Calculated properties

Al3 Ti2 Zn1 (P63/mmc), (10-10) surface plane, film 8.9 angstroms in thickness | BEEF-vdW | electronic density of states near the Fermi level (within about 0.2 eV) 0.916 states/eV per atom
Ba2 Bi2 Cd1 (Cmc21), neutral v_{Cd}, 30-atom host supercell | HSE06 hybrid DFT | calculated maximum bandgap in the neighbourhood of the Fermi energy 0.468 eV | calculated E_LUMO − E_HOMO 0.000 eV
As1 In7 N6 (P1), neutral v_{N} (site 3 of 6), 28-atom host supercell | DFT (PBEsol) | electronic density of states near the Fermi level (within about 0.4 eV) 0.146 states/eV per atom
Co1 Mo1 Si1 (F-43m) | DFT-LDA | net magnetization 0.0 μ_B/atom